DFT results

crystal; symmetry; system; functional; result
wurtzite-kesterite ZnAg2SiS4; -; -; r²SCAN; average volume per atom 21 Å³ per atom
ε-Al8Fe5; -; (211) face, top layer FeAl, then 2 Al and, on the other side, top layer Fe2Al2, then Al; r²SCAN; "surface energy averaged over both terminations 1.76 J m-2; directionally averaged mean tensile surface stress f 1.9 N/m"
Be2PN3; Cmc21; Cu on Be's site, in the growth that favours it most; r2SCAN with HSE06 band edges; defect formation energy at mid-gap 2.77 eV
CsSb(PO4)2; P-3; (10-10) surface, ending in O (out of PO2) over PO (out of PO2) and O, from the bulk band edges; HSE; conduction band minimum below the vacuum level 4.0 eV
La3Cu3Bi4; I-43d; Bi vacancy, in the growth that favours it most; r2SCAN+rVV10 with HSE06 band edges; "defect formation energy of the +3 charge state for EF at the valence band edge 3.00 eV; defect formation energy of the 0 charge state for EF at the valence band edge 2.40 eV; defect formation energy of the -1 charge state for EF at the valence band edge 2.57 eV; defect formation energy of the -2 charge state for EF at the valence band edge 3.44 eV; defect formation energy of the -3 charge state for EF at the valence band edge 4.50 eV"
BaCaMgSbP; Cmc21; O on P's site; r2SCAN+rVV10 with HSE06 band edges; "N_unpaired (q = +1) 0.00; N_unpaired (q = 0) 1"
La3VO8H3; P21/m; (121) face, top layer H (out of VO2H), then O (out of O2H), OH (out of O2H), 4 O, VO2 (out of VO2H) and 3 La; r2SCAN+U; surface relaxation Δz of the outer H atoms (relative to the slab center, outward positive) -0.65 Å
ordered MgTe0.25Se0.75; R3m; nitrogen incorporated on the selenium sublattice (NSe), site 3a at 0 0 0.06, in the growth that favours it most; r2SCAN+rVV10 with HSE06 band edges; "defect formation energy of the 0 charge state for EF at the valence band edge 2.20 eV; defect formation energy of the -1 charge state for EF at the valence band edge 2.34 eV"
Au2SrO4; I41/a; oxygen vacancy defect (VO); r2SCAN with HSE06 band edges; "N_unpaired (q = 0) 0.00; N_unpaired (q = -1) 1; N_unpaired (q = -2) 0.00"
Al20V2Y; Fd-3m; neutral vanadium vacancy defect (Va_V), V-rich; r²SCAN; defect formation energy 2.0 eV
CuAu-type In0.5Ga0.5As; -; iron incorporated on the gallium sublattice (FeGa), in the growth that favours it most; r2SCAN+rVV10 with HSE06 band edges; defect formation energy at mid-gap 0.90 eV
RuCa2O4; P21/c; (100) face, top layer O, then Ca; r²SCAN; surface relaxation Δz of the outer O atoms (relative to the slab center, outward positive) -0.02 Å
ordered Mg0.5Zn0.5Se; R3m; neutral magnesium vacancy defect (VMg), Mg-rich; r2SCAN+rVV10; defect formation energy 5.3 eV
Sn2TeSe6; C2/m; antimony incorporated on the tin sublattice (SbSn); r2SCAN+rVV10 with HSE06 band edges; "E(+1/0) - E_VBM 0.17 eV; E_CBM - E(+1/0) 0.42 eV; E(0/-1) - E_VBM 0.30 eV; E_CBM - E(0/-1) 0.29 eV"
tetragonal double perovskite GaSr2SbO6; -; -; r²SCAN; "nearest-neighbour Ga–O distance 1.98 Å; nearest-neighbour Sb–O distance 1.98 Å; nearest-neighbour Sr–O distance 2.61 Å"
beta-CuSCN; P63mc; hydrogen interstitial defect (H_i); HSE; "E(+1/0) - E_VBM 0.28 eV; E_CBM - E(+1/0) 2.92 eV; E(0/-1) - E_VBM 1.11 eV; E_CBM - E(0/-1) 2.09 eV"